A film, in (11-20) orientation, of RuCo₂PtAl₄ (film thickness ~8 Å, {110}-oriented with respect to the parent cubic axes, Ga in place of the outermost Al) was studied in PBEsol, where its computed band gap equals 0.00 eV. CuBiS₂ (space group R-3m) was studied in HSEsol, where its computed band gap equals 1.51 eV. Experimentally, CuBiS2 (Pnma) has a band gap of 1.65 eV. Within r²SCAN+SOC, a neutral Pt vacancy in YPt2Ge (space group P63/mmc) (32-atom cell, from the pure elements) (remark: doubtful: it includes the strain energy of another functional's geometry) is found to have a defect formation enthalpy ΔH_f of 1.35 eV. Within r2SCAN, the Ca₂GeP₂ (100) surface (space group Cmc2₁) (3.8 Å thick film) is found to have an ionization potential (IP) of 2.97 eV. A titanium substitutional on zirconium (TiZr) (site 1 of 2) in Zr₃N₂ (space group C2/m) (1 of 21 replaced) was studied in r2SCAN, where its density of states within about 0.4 eV of the Fermi energy equals 0.448 states/eV per atom. Within PBEsol, a film, in (11-20) orientation, of LaYO₂ (slab thickness of about 13 Å, indexed in the ordered cell, La atoms nearest the surface replaced with Sc) is found to have a density of states within about 0.2 eV of the Fermi energy of 0.337 states/eV per atom. Mg2Ir2Li3Zn (space group C222) was studied in PET-OMAD-S (machine-learned potential), where its bulk modulus K equals 86 GPa. Within GW (G₀W₀@r²SCAN), Fe substituting for Zn (site 3 of 4) in Zn6SSe5 (space group Pmm2) (1 in 24) (remark: doubtful) is found to have a computed largest gap near E_F of 1.254 eV. A gold substitutional on cobalt (AuCo) in TaCoCuAl (space group P4mm) (1 of 8 replaced) was studied in r2SCAN, where its lattice parameter a equals 2.827 Å, its lattice parameter c equals 6.694 Å, its mean dopant-site bond length (CN = 13) equals 2.733 Å and its lattice volume change on a per-atom basis equals 1.901 %. Within SevenNet-l3i5 (machine-learned potential), a neutral Zr-on-Se antisite (next to 3 Li and 3 Mn) in LiZrMn2Se6 (space group P-3m1) (30-atom cell, from the pure elements) (remark: doubtful: it includes the strain energy of another functional's geometry) is found to have a defect formation enthalpy ΔH_f of 2.27 eV. Within PBEsol+SOC, a neutral vacancy on the boron sublattice (VB) (site 1 of 3) in Ta₂NbMoB₄ (space group Amm2) (24-atom supercell) is found to have a density of states within about 0.4 eV of the Fermi energy of 0.274 states/eV per atom. An iron substitutional on ruthenium (FeRu) in B2 TiRu (space group Pm-3m) (1 of 16 replaced) was studied in PBEsol+DMFT, where its largest lasting magnetic moment of any d shell in the paramagnetic regime equals 0.170 Bohr magnetons and its max. instantaneous d moment equals 1.725 Bohr magnetons.